MACE-MPA-0 (machine-learned potential) gives Sr<sub>2</sub>CdO<sub>2</sub>ClBr (space group I4mm) a second-order elastic constant C<sub>44</sub> of 12.90 GPa, a Poisson's ratio (Voigt–Reuss–Hill average) of 0.297, a polycrystalline longitudinal sound velocity of 4.005 km/s, a polycrystalline transverse sound velocity of 2.153 km/s and a θ<sub>D</sub> from the mean sound velocity of 257.2 K.
PBEsol predicts that BaBe<sub>2</sub>As<sub>2</sub> (space group I4/mmm) has a second-order elastic constant C<sub>44</sub> of 38.87 GPa, a Poisson's ratio (Voigt–Reuss–Hill average) of 0.234, a polycrystalline longitudinal sound velocity of 4.749 km/s, a polycrystalline transverse sound velocity of 2.799 km/s and a θ<sub>D</sub> from the mean sound velocity of 345.2 K.
PET-OMat-S (machine-learned potential) gives WPtCu (space group P4/nmm) a second-order elastic constant C<sub>44</sub> of 80.61 GPa, a Poisson's ratio (Voigt–Reuss–Hill average) of 0.325, a polycrystalline longitudinal sound velocity of 4.419 km/s, a polycrystalline transverse sound velocity of 2.250 km/s and a θ<sub>D</sub> from the mean sound velocity of 307.8 K.
SevenNet-l3i5+D3(BJ) (machine-learned potential) predicts that CdGeTeO<sub>6</sub> (space group P312) has a second-order elastic constant C<sub>44</sub> of 36.42 GPa, a Poisson's ratio (Voigt–Reuss–Hill average) of 0.313, a polycrystalline longitudinal sound velocity of 5.499 km/s, a polycrystalline transverse sound velocity of 2.867 km/s and a θ<sub>D</sub> from the mean sound velocity of 414.4 K.
PBEsol predicts that Mg<sub>6</sub>NPAs<sub>2</sub> (space group Fm-3m) has a second-order elastic constant C<sub>44</sub> of 25.91 GPa, a Poisson's ratio (Voigt–Reuss–Hill average) of 0.276, a polycrystalline longitudinal sound velocity of 6.190 km/s, a polycrystalline transverse sound velocity of 3.442 km/s and a θ<sub>D</sub> from the mean sound velocity of 436.0 K.
PBEsol gives CdPbAs<sub>2</sub> (space group I-42d) a second-order elastic constant C<sub>44</sub> of 26.02 GPa, a Poisson's ratio (Voigt–Reuss–Hill average) of 0.329, a polycrystalline longitudinal sound velocity of 3.352 km/s, a polycrystalline transverse sound velocity of 1.691 km/s and a θ<sub>D</sub> from the mean sound velocity of 182.8 K.
PBEsol predicts that BaSrCuAg (space group F-43m) has a second-order elastic constant C<sub>44</sub> of 15.78 GPa, a ħω_p (directional average) of 4.394 eV, a ρ × λ (directional average) of 13.42 10⁻¹⁶ Ω m², a Poisson's ratio (Voigt–Reuss–Hill average) of 0.286, a polycrystalline longitudinal sound velocity of 2.976 km/s and a polycrystalline transverse sound velocity of 1.629 km/s.
MACE-MPA-0 (machine-learned potential) gives Hf<sub>4</sub>ZnC<sub>2</sub>S (space group P-6m2) a second-order elastic constant C<sub>44</sub> of 84.66 GPa, a Poisson's ratio (Voigt–Reuss–Hill average) of 0.229, a polycrystalline longitudinal sound velocity of 4.720 km/s, a polycrystalline transverse sound velocity of 2.798 km/s and a θ<sub>D</sub> from the mean sound velocity of 367.8 K.
PET-OMAD-S (machine-learned potential) gives Al<sub>2</sub>Se<sub>5</sub> (space group I4/m) a second-order elastic constant C<sub>44</sub> of 23.17 GPa, a Poisson's ratio (Voigt–Reuss–Hill average) of 0.126, a polycrystalline longitudinal sound velocity of 3.580 km/s, a polycrystalline transverse sound velocity of 2.342 km/s and a θ<sub>D</sub> from the mean sound velocity of 266.7 K.
SevenNet-l3i5 (machine-learned potential) gives PrTeF (space group P4/nmm) a second-order elastic constant C<sub>44</sub> of 36.40 GPa, a Poisson's ratio (Voigt–Reuss–Hill average) of 0.315, a polycrystalline longitudinal sound velocity of 4.102 km/s, a polycrystalline transverse sound velocity of 2.131 km/s and a θ<sub>D</sub> from the mean sound velocity of 249.3 K.
PBEsol gives FeNi<sub>3</sub>S<sub>4</sub> (space group P-43m) a second-order elastic constant C<sub>44</sub> of 23.67 GPa, a maximum spin magnetic moment on a single atom of 0.633 Bohr magnetons, a Poisson's ratio (Voigt–Reuss–Hill average) of 0.278, a polycrystalline longitudinal sound velocity of 4.473 km/s, a polycrystalline transverse sound velocity of 2.482 km/s and a θ<sub>D</sub> from the mean sound velocity of 326.7 K.
PBEsol gives Li<sub>3</sub>TaSSe<sub>3</sub> (space group R3m) a second-order elastic constant C<sub>44</sub> of 10.11 GPa, a Poisson's ratio (Voigt–Reuss–Hill average) of 0.267, a polycrystalline longitudinal sound velocity of 2.314 km/s, a polycrystalline transverse sound velocity of 1.304 km/s and a θ<sub>D</sub> from the mean sound velocity of 140.3 K.
PET-OMAD-S (machine-learned potential) predicts that Ca<sub>4</sub>Mg (space group I4/m) has a second-order elastic constant C<sub>44</sub> of 16.26 GPa, a Poisson's ratio (Voigt–Reuss–Hill average) of 0.273, a polycrystalline longitudinal sound velocity of 4.508 km/s, a polycrystalline transverse sound velocity of 2.520 km/s and a θ<sub>D</sub> from the mean sound velocity of 251.9 K.
PBEsol predicts that CdZn<sub>2</sub>Se<sub>2</sub>Te (space group P3m1) has a second-order elastic constant C<sub>44</sub> of 17.41 GPa, a Poisson's ratio (Voigt–Reuss–Hill average) of 0.332, a polycrystalline longitudinal sound velocity of 3.776 km/s, a polycrystalline transverse sound velocity of 1.895 km/s and a θ<sub>D</sub> from the mean sound velocity of 213.5 K.
PET-OMat-S+D3(BJ) (machine-learned potential) gives Al<sub>3</sub>As<sub>2</sub>P (space group P3m1) a second-order elastic constant C<sub>44</sub> of 36.20 GPa, a Poisson's ratio (Voigt–Reuss–Hill average) of 0.273, a hardness (Vickers, empirical estimate) of 6.256 GPa, a polycrystalline longitudinal sound velocity of 6.333 km/s, a polycrystalline transverse sound velocity of 3.538 km/s and a θ<sub>D</sub> from the mean sound velocity of 419.2 K.
PET-OMAD-S (machine-learned potential) gives In<sub>4</sub>AlP<sub>2</sub>Sb<sub>3</sub> (space group R3m) a second-order elastic constant C<sub>44</sub> of 20.27 GPa, a Poisson's ratio (Voigt–Reuss–Hill average) of 0.303, a hardness (Vickers, empirical estimate) of 3.432 GPa, a polycrystalline longitudinal sound velocity of 3.958 km/s, a polycrystalline transverse sound velocity of 2.105 km/s and a θ<sub>D</sub> from the mean sound velocity of 226.4 K.
PET-OMat-S (machine-learned potential) gives RbAgSe (space group P4/nmm) a second-order elastic constant C<sub>44</sub> of 11.38 GPa, a Poisson's ratio (Voigt–Reuss–Hill average) of 0.279, a polycrystalline longitudinal sound velocity of 2.751 km/s, a polycrystalline transverse sound velocity of 1.522 km/s and a θ<sub>D</sub> from the mean sound velocity of 164.2 K.
PET-OMat-S+D3(BJ) (machine-learned potential) gives Cs<sub>4</sub>BeSb<sub>2</sub> (space group R-3m) a second-order elastic constant C<sub>44</sub> of 3.89 GPa, a Poisson's ratio (Voigt–Reuss–Hill average) of 0.303, a polycrystalline longitudinal sound velocity of 2.195 km/s, a polycrystalline transverse sound velocity of 1.167 km/s and a θ<sub>D</sub> from the mean sound velocity of 106.0 K.
PET-OMAD-S (machine-learned potential) predicts that SrGaP (space group P3m1) has a second-order elastic constant C<sub>44</sub> of 40.13 GPa, a Poisson's ratio (Voigt–Reuss–Hill average) of 0.260, a polycrystalline longitudinal sound velocity of 4.280 km/s, a polycrystalline transverse sound velocity of 2.437 km/s and a θ<sub>D</sub> from the mean sound velocity of 281.4 K.
SevenNet-l3i5 (machine-learned potential) gives V<sub>4</sub>Rh (space group I4/m) a second-order elastic constant C<sub>44</sub> of 53.31 GPa, a Poisson's ratio (Voigt–Reuss–Hill average) of 0.397, a polycrystalline longitudinal sound velocity of 5.506 km/s, a polycrystalline transverse sound velocity of 2.278 km/s and a θ<sub>D</sub> from the mean sound velocity of 321.4 K.
PET-OMat-S (machine-learned potential) gives Pt<sub>2</sub>ZnGa<sub>2</sub> (space group P-3m1) a second-order elastic constant C<sub>44</sub> of 47.18 GPa, a Poisson's ratio (Voigt–Reuss–Hill average) of 0.345, a polycrystalline longitudinal sound velocity of 4.017 km/s, a polycrystalline transverse sound velocity of 1.955 km/s and a θ<sub>D</sub> from the mean sound velocity of 255.6 K.
MACE-MPA-0 (machine-learned potential) predicts that SiGe9 (space group R3m) has a second-order elastic constant C<sub>44</sub> of 38.16 GPa, a Poisson's ratio (Voigt–Reuss–Hill average) of 0.258, a hardness (Vickers, empirical estimate) of 6.523 GPa, a polycrystalline longitudinal sound velocity of 5.190 km/s, a polycrystalline transverse sound velocity of 2.965 km/s and a θ<sub>D</sub> from the mean sound velocity of 344.7 K.
PET-OMat-S (machine-learned potential) predicts that GaAl<sub>4</sub>P<sub>4</sub>Bi (space group R3m) has a second-order elastic constant C<sub>44</sub> of 32.09 GPa, a Poisson's ratio (Voigt–Reuss–Hill average) of 0.276, a polycrystalline longitudinal sound velocity of 5.545 km/s, a polycrystalline transverse sound velocity of 3.085 km/s and a θ<sub>D</sub> from the mean sound velocity of 360.4 K.
MACE-MPA-0 (machine-learned potential) gives BaLaHf2O5 (space group P4/mmm) a second-order elastic constant C<sub>44</sub> of 60.84 GPa, a Poisson's ratio (Voigt–Reuss–Hill average) of 0.301, a polycrystalline longitudinal sound velocity of 5.464 km/s, a polycrystalline transverse sound velocity of 2.917 km/s and a θ<sub>D</sub> from the mean sound velocity of 391.0 K.
MACE-MPA-0 (machine-learned potential) gives ordered Mg<sub>0.75</sub>Cd<sub>0.25</sub>O (space group R-3m) a second-order elastic constant C<sub>44</sub> of 72.30 GPa, a Poisson's ratio (Voigt–Reuss–Hill average) of 0.258, a polycrystalline longitudinal sound velocity of 7.210 km/s, a polycrystalline transverse sound velocity of 4.119 km/s and a θ<sub>D</sub> from the mean sound velocity of 620.2 K.
LDA gives BaSrAuBi (space group F-43m) a second-order elastic constant C<sub>44</sub> of 14.82 GPa, a Poisson's ratio (Voigt–Reuss–Hill average) of 0.310, a polycrystalline longitudinal sound velocity of 2.828 km/s, a polycrystalline transverse sound velocity of 1.483 km/s and a θ<sub>D</sub> from the mean sound velocity of 156.7 K.
SevenNet-0 (machine-learned potential) predicts that Ca<sub>2</sub>Li<sub>2</sub>SeTeF<sub>2</sub> (space group P4mm) has a second-order elastic constant C<sub>44</sub> of 18.45 GPa, a Poisson's ratio (Voigt–Reuss–Hill average) of 0.306, a polycrystalline longitudinal sound velocity of 4.427 km/s, a polycrystalline transverse sound velocity of 2.341 km/s and a θ<sub>D</sub> from the mean sound velocity of 292.0 K.
SevenNet-0 (machine-learned potential) predicts that La<sub>2</sub>N (space group P4/mmm) has a second-order elastic constant C<sub>44</sub> of 25.83 GPa, a Poisson's ratio (Voigt–Reuss–Hill average) of 0.312, a polycrystalline longitudinal sound velocity of 3.734 km/s, a polycrystalline transverse sound velocity of 1.951 km/s and a θ<sub>D</sub> from the mean sound velocity of 224.0 K.
PET-MAD-S 1.6 (machine-learned potential) predicts that CaHfGa (space group P4/nmm) has a second-order elastic constant C<sub>44</sub> of 32.68 GPa, a Poisson's ratio (Voigt–Reuss–Hill average) of 0.264, a polycrystalline longitudinal sound velocity of 3.854 km/s, a polycrystalline transverse sound velocity of 2.184 km/s and a θ<sub>D</sub> from the mean sound velocity of 247.4 K.
PET-OMAD-S (machine-learned potential) predicts that Ga4SnSb2Te (space group I-42m) has a second-order elastic constant C<sub>44</sub> of 31.39 GPa, a Poisson's ratio (Voigt–Reuss–Hill average) of 0.276, a polycrystalline longitudinal sound velocity of 3.752 km/s, a polycrystalline transverse sound velocity of 2.086 km/s and a θ<sub>D</sub> from the mean sound velocity of 225.3 K.
SevenNet-0 (machine-learned potential) predicts that As2O2Se (space group I4/mmm) has a second-order elastic constant C<sub>44</sub> of 18.86 GPa and a Poisson's ratio (Voigt–Reuss–Hill average) of 0.350.
PBEsol predicts that PtTeO<sub>4</sub> (space group I-4) has a second-order elastic constant C<sub>44</sub> of 14.62 GPa, a Poisson's ratio (Voigt–Reuss–Hill average) of 0.315, a polycrystalline longitudinal sound velocity of 2.802 km/s, a polycrystalline transverse sound velocity of 1.457 km/s and a θ<sub>D</sub> from the mean sound velocity of 196.6 K.